Simulation summary

Calculations on Sr2AgPdNi8 [P-6m2] with BEEF-vdW (remark: doubtful) yield a total magnetic moment per atom of 0.30 μB per atom.
Calculations on the (100) Fe$_2$B surface [I4/mcm] (7.5 Å thick) with r²SCAN yield a total magnetic moment per atom of 1.60 μB per atom.